First-principles data

Crystal  Space group  Case  Method  Remark  Electron work function [eV]
MoPt5  P-62m  (10-10) surface, 4.1 Å film  r2SCAN  -  5.47
CeCu2Si2  I4/mmm  (100) surface, 8.1 Å film  PBEsol  -  3.96
Sc$_5$SiSe$_4$(100) surface  I4/m, tetragonal  12.8 Å thick  HSE06  -  2.89
ZrOsAs  P-62m  (10-10) surface, 17.0 Å film  HSE06  -  3.78
BaPt$_4$Al$_4$  -  slab model of the (101) surface, ≈8-Å-thick layer, indices in the ordered crystal's lattice basis  PBEsol  -  4.25
Ta$_3$Ni$_2$(110) surface  I4/mmm, tetragonal  6.7 Å thick  PBEsol  -  4.65
Sc$_2$Co$_3$Al(10$\bar{1}$0) surface  P6$_3$/mmc, hexagonal  13.0 Å thick  r2SCAN  doubtful  3.52
ScIrCoGa(110) surface  F$\bar{4}$3m, cubic  8.6 Å thick  LDA  -  4.20